Computed values

formula, space group, system, functional, calculated Eg [eV]
HfTaSi₄, "F222, orthorhombic", -, LDA (VWN), 0.00
Nb₅TiC₃B₃, "P3m1, trigonal", at 7.5 GPa, r²SCAN, 0.00
MgS, F-43m, -, GW (G₀W₀@PBE), 5.01
MgSeO₄, "Cmcm, orthorhombic", "biaxial ε∥ = +3%, (001) plane", PBE, 2.80